Ni4SnSiO8 [F-43m] by DFT-r2SCAN (remark: without LO-TO splitting) → highest optical phonon frequency at Γ 769 cm^-1
K4AuBr2Cl [P2/m] by DFT-r2SCAN (remark: without LO-TO splitting) → highest optical phonon frequency at Γ 150 cm^-1
SrIrZn$_{2}$ [R3m], under biaxial strain of -3% in the (0001) plane by SevenNet-l3i5 (machine-learned potential) (remark: without LO-TO splitting) → highest optical phonon frequency at Γ 236 cm^-1
YAgZnAl$_{2}$ [I4mm], fixed YCuZnAl$_{2}$ cell by MACE-MPA-0 (machine-learned potential) (remark: without LO-TO splitting) → highest optical phonon frequency at Γ 329 cm^-1
InGa$_{2}$BAs$_{4}$ [R3m] by DFT-r2SCAN (remark: without LO-TO splitting) → highest optical phonon frequency at Γ 630 cm^-1
Sn2GeS5Se [P3m1], on the lattice of Sn2PtS5Se by rVV10 (remark: without LO-TO splitting) → highest optical phonon frequency at Γ 328 cm^-1
Zr2PdSb3 [P-4m2], +3% biaxial strain in the (001) plane by DFT-PBEsol (remark: without LO-TO splitting) → highest optical phonon frequency at Γ 191 cm^-1
Al$_{2}$S$_{3}$ (aluminium sulphide) [R$\bar{3}$] by DFT-r2SCAN (remark: without LO-TO splitting) → highest optical phonon frequency at Γ 457 cm^-1
Pt2Si [I4/mmm], +2.4% biaxial strain in the (100) plane by DFT-PBEsol (remark: without LO-TO splitting) → highest optical phonon frequency at Γ 330 cm^-1
Sn$_{4}$Ge$_{7}$Pb [P3m1] by PET-OMat-S (machine-learned potential) (remark: without LO-TO splitting) → highest optical phonon frequency at Γ 239 cm^-1
Rb$_{2}$AsOF$_{5}$ [I4mm], under biaxial strain of +0.5% in the (110) plane by DFT-PBEsol (remark: without LO-TO splitting) → highest optical phonon frequency at Γ 845 cm^-1
Co2NiAl3 [C2/m], -4.5% biaxial strain in the (001) plane, other dimensions held by DFT-PBEsol (remark: without LO-TO splitting) → highest optical phonon frequency at Γ 489 cm^-1